PBEsol on HSE06 geometries run on β-Ga2O3 in C2/m, Mg on Ga's site next to interstitial Ga, charge +1, spin 1/2, on the Ga site with 6 O at a mean 2.00 Å, about C1 symmetry, nucleus: Ga with 4 O at 1.82 to 2.02 Å and 1 Ga at 2.48 Å, part of the defect, 2.48 Å from the atom with the most spin (remark: this charge is never the stable one; the isotropic part lacks core polarization) finished: A_iso(⁶⁹Ga) = 690 MHz, ⁶⁹Ga anisotropic hyperfine parameter b (A∥ = a + 2b) = 31.7 MHz
r2SCAN on HSE06 geometries run on baddeleyite-type HfO2, substitutional W impurity at the Hf site adjacent to a substitutional Sc impurity at the Hf site (WHf–ScHf), charge 0, spin 1/2, about C1 symmetry, nucleus: O with 1 W at 1.98 Å, 1 Hf at 2.06 Å and 1 Sc at 2.09 Å, 1.98 Å from the atom with the most spin finished: e²qQ/h for ¹⁷O = -2.60 MHz, ∫(ρ↑ − ρ↓) dV over the atom's Voronoi cell = 0.031 electrons